{"compound": "Cr1 Fe1 Ni2", "space_group": "P4/mmm", "system": "double counting: fixed, kelvin: 600", "method": "PBEsol+DMFT at 600 K with a fixed double counting, paramagnetic", "paramagnetic DMFT band gap [eV]": 0.0, "DMFT persistent local moment [Bohr magnetons]": 2.1, "DMFT local moment μ_loc (instantaneous) [Bohr magnetons]": 2.86}
{"compound": "K2NiF4-type K2MgF4", "method": "r²SCAN+rVV10", "total magnetic moment per atom [μB/atom]": 0.0}